r2SCAN predicts that molybdenum at the coincidence-lattice interface of rhodium (111) with the titanium-terminated (111) face of TiN (Γ = 1/1.00 atoms/nm², 16:13 interface supercell, twisted by 13.9°, TiN lattice strained -0.4% and -0.4%) (remark: not checked against measurements; an idealized interface, with no sites tried inside the TiN; the conductor would break within itself first) has a free-surface segregation energy from a substitutional site in bulk Rh (negative if bound) (solute on the Rh fracture surface) of -0.31 eV. r2SCAN predicts that a Zn atom (bonded to 3 O; to 5 O without the defect; 2.36 Å from the defect) at an O vacancy holding two H (charge +2; as one H on metal and a hydroxyl; the missing O was bonded to 1 Ga and 3 Zn; nearest metals Ga at 1.7 Å, Zn at 2.1 Å, Zn at 2.2 Å, Zn at 2.7 Å and Ga at 3.0 Å) in amorphous 1:3:2 indium-gallium-zinc oxide (remark: not checked against measurements; a learned potential made the glass; includes a lasting rearrangement of the glass; without the cell's charged background, about 0.2 eV higher per unit of positive charge; with the core hole its sign may differ) has an initial-state Zn 1s binding-energy shift (relative to its element's mean in the defect-free film) of 0.95 eV and an initial-state Zn 1s binding-energy shift (relative to the same atom without the defect) of 1.11 eV. scalar-relativistic r2SCAN predicts that an isolated pair of neutral Cu and Rb atoms (lowest electronic state found, classical scattering by the repulsive part of the potential, by centre-of-mass energy) (remark: not checked against measurements) has a momentum-transfer cross section (at 100 eV) of 3.82 Å², a momentum-transfer cross section (at 300 eV) of 2.39 Å², a momentum-transfer cross section (at 1000 eV) of 1.36 Å² and a momentum-transfer cross section (at 3000 eV) of 0.705 Å². transition-state theory on optB88-vdW//r2SCAN+rVV10 gives the reaction HfCl4 → HfCl3* + Cl* at a full inhibitor layer of acetylacetone (enol) (bound by Hacac → C5H7O2* + ½ H2; 2.7 per nm²), less one molecule per cell, on clean W(110) (surface cell area 1.48 nm², p = 10 Pa) (remark: not checked against measurements; with estimated vibrations) a Arrhenius activation energy of the reaction from the adsorbed state (250 °C) of 0.18 eV, a log10 of the rate constant of the reaction from the adsorbed state in s⁻¹ (250 °C) of 11.4, a log10 of the reverse rate constant in s⁻¹ (250 °C) of 12.3 and a log10 of the forward rate per site in s⁻¹, ignoring the reverse reaction (250 °C) of 4.1. CCSD(T)//PBE0-D3(BJ) predicts that the gas-phase reaction Ir(EtCp)(cod) + HF → IrF(cod) + EtCpH (cod: 1,5-cyclooctadiene) (remark: not checked against measurements; the saddle lies below the separated products; the barrier from the reactants' complex may be much higher) has an activation enthalpy at 298 K (one step, from separated reactants) of 114.0 kJ/mol. RPBE//rev-vdW-DF2 predicts that the surface dissociation step Ti(NH3)Br2* + * → Ti(NH2)Br2* + H* on N/Ti-terminated TiN(100) has an activation barrier from the adsorbed reactant of 0.84 eV. r2SCAN-D4//PBE0-D3(BJ) gives the gas-phase reaction GeMe3(NEt2) → GeMe3(NHEt) + C2H4 (remark: not checked against measurements) an activation enthalpy at 298 K (one step) of 247.5 kJ/mol. one-shot HSE06 on r2SCAN+rVV10 orbitals and geometries gives a freestanding (111)-oriented brookite (Pbca) TiO2 film 4 cation layers thick (Miller indices referred to a 9.2 × 5.4 × 5.1 Å cell, clean surface) (remark: not checked against measurements) a surface energy (mean of both faces) of 0.9 J/m². rev-vdW-DF2 gives HCOOH* → CHOH* + O* on ethylbenzene-precovered Mo(110) (1.7 molecules/nm²) (1.75 nm² cell, PhEt: ethylbenzene) (remark: this method missed its lab check on clean surfaces' barriers; the search may have missed a lower arrangement of the layer; any barrier to entering the layer is left out) an energy of the transition state relative to the gas-phase reactant of -1.18 eV. PBEsol on rescaled r2SCAN geometries gives an unsupported (110) film with a thickness of 0.71 nm, made of Al (space group Fm-3m) (5 atomic layers thick, [1-10] transport direction, T = 300 K) (remark: not checked against measurements) a ballistic conductance per width (Fermi level shifted by -0.2 eV) of 12.1 G₀/nm, a ballistic conductance per width (Fermi level shifted by -0.1 eV) of 12.1 G₀/nm, a ballistic conductance per width (Fermi level shifted by +0.1 eV) of 12.9 G₀/nm and a ballistic conductance per width (Fermi level shifted by +0.2 eV) of 13.5 G₀/nm. vdW-DF2 predicts that SiMe3(NHSiMe3) adsorbed on bare Rh(111) (molecularly adsorbed at 1.01 per nm²) (remark: the same calculation in r2SCAN+rVV10 missed its lab check; at best metastable, as a reacted form is lower in r2SCAN+rVV10) has an adsorption energy (negative if bound) of -0.72 eV. a collision-limit estimate on ωB97M-V//PBE0-D3(BJ) gives the gas-phase reaction Al(SiMe3)3 → Al(SiMe3)2 + SiMe3 (remark: not checked against measurements) a log10 of an upper bound on the high-pressure rate constant in s⁻¹ (200 °C) of -12.1, a log10 of an upper bound on the high-pressure rate constant in s⁻¹ (300 °C) of -6.6 and a log10 of an upper bound on the high-pressure rate constant in s⁻¹ (400 °C) of -2.8. PBEsol gives P42/nmc tetragonal ZrO2, Mg on 3.12% of cation sites, compensating O vacancies on 1.56% of O sites (Zr31MgO63 SQS supercell, one configuration, matched to the polar phase's (111) plane at +3% biaxial strain, own lowest-energy orientation) (remark: not checked against measurements; the tetragonal cell is distorted, and is tetragonal only on average) a mean optical permittivity of 5.39. transition-state theory on r2SCAN-D4//PBE0-D3(BJ) predicts that the gas-phase reaction B(NiPr2)3 → BH(NiPr2)2 + iPrN=CMe2 (remark: not checked against measurements) has a log10 of the high-pressure rate constant in s⁻¹ (200 °C) of -12.8, a log10 of the high-pressure rate constant in s⁻¹ (300 °C) of -8.1 and a log10 of the high-pressure rate constant in s⁻¹ (400 °C) of -4.8. r2SCAN gives the Co_Si defect in diamond cubic Si (space group Fd-3m) (overall spin moment 1 μB when the defect charge is 0, 2 μB when it is -1) (remark: may be a broken-symmetry spin state; the carrier changes its orbital on the way; such barriers missed their lab check, and real ones can be far lower) a Marcus capture barrier (electron capture at charge 0) of 0.11 eV. r2SCAN + Landauer transport gives substitutional Ni on Sc sites at the Σ5 (210)[001] STGB in L1₂ Al3Sc (solute coverage 0.89 atoms/nm²) (remark: this method missed its lab check on pure metals' clean boundaries; may not be converged) a specific resistance added to the clean boundary's of 0.31 fΩ m², a specific resistance of 1.84 fΩ m², a mean electron reflection probability of 51.5 % and a Landauer conductance per area of 0.2793 ×10¹⁵ S/m². PBEsol + dilute-defect thermodynamics predicts that Rh2Si (space group Pnma) (0.2 at.% excess Rh) (remark: the same calculation in r2SCAN missed its lab check on diffusion in compounds) has an effective activation energy at 300 °C of diffusion by the Rh vacancy, formation plus migration (along a) of 3.74 eV, an effective activation energy at 300 °C of diffusion by the Si vacancy, formation plus migration (along a) of 3.48 eV, an effective activation energy at 300 °C of diffusion by the Si antisite-vacancy pair, formation plus migration (along a) of 7.31 eV, an effective activation energy at 300 °C of diffusion by the Rh interstitial, formation plus migration (along a) of 4.34 eV and an effective activation energy at 300 °C of diffusion by the Si interstitial, formation plus migration (along a) of 5.71 eV. ωB97X-D3(BJ) predicts that gaseous SbI3⁺ (doublet, rearranged, cation of: antimony triiodide) has a shortest Sb-I distance of 2.603 Å. r2SCAN+rVV10 predicts that an inhibitor layer of isopropanol (bound by iPrOH → C3H7O* + H*, opening a bond of the surface) on NH2/NH-terminated amorphous Si3N4 (4.3 NH2/nm², 4.3 NH/nm²) (1.16 nm² periodic slab model) (remark: this method missed its lab check on layers' densities and losses; one more molecule would fit; one patch of a glass that a learned potential made; sensitive to the site; the slab has a lower form; this layer may not form) has a saturation coverage (until sites run out or further molecules gain over 0.8 eV less than the first) of 1.7 molecules per nm². PBEsol on r2SCAN+rVV10 geometries gives a free-standing (101) film of 10 cation layers cut from polar orthorhombic (Pca21) HfO2 (polar axis c, bare) (remark: not checked against measurements; includes the effect of the field from its faces' net charge; it may have no barrier to the lower form; only metastable) an excess energy per surface area (mean of both faces, relative to the crystal) of 2.062 J/m² and an energy relative to the bulk monoclinic (P21/c) phase of 528.4 meV per cation. ωB97M(2)//PBE0-D3(BJ) predicts that the gas-phase reaction [SrF2]2 → 2 SrF2 (remark: not checked against measurements) has a dissociation enthalpy at 298 K of 280.7 kJ/mol. ωB97M-V/SMD//B3LYP-D4 with 12 explicit outer waters predicts that [Mn(OH)4]²⁻ in aqueous solution (tetrahedral, sextet) has a mean total intrinsic atomic orbital charge on the outer waters of -0.85 e. B2GP-PLYP-D3(BJ)//ωB97X-D3(BJ) predicts that dissociative electron capture by gaseous TiF4(NH3) to give TiF3(NH3) + F⁻ (remark: not checked against measurements) has a thermochemical threshold energy at 0 K of 2.08 eV. LAK on r2SCAN geometries gives a Ga atom (neighbours O at 1.85, 1.86 and 1.86 Å; nearest metal In at 2.89 Å; 1.96 Å from the defect) with the most spin in its sphere at an O vacancy holding one H (charge 0; as H on metal; the missing O was bonded to 1 In, 2 Ga and 1 Zn; nearest metals In at 1.8 Å, Ga at 2.0 Å, Zn at 2.2 Å, Ga at 2.5 Å and Ga at 3.5 Å) in amorphous 3:2:1 indium-gallium-zinc oxide (remark: a learned potential made the glass; it may ionize in a larger cell; this form is never the stable one in HSE06) a net s spin on the atom (in its PAW sphere) of 0.067 electrons, a net p spin on the atom (in its PAW sphere) of 0.078 electrons and a net d spin on the atom (in its PAW sphere) of 0.008 electrons.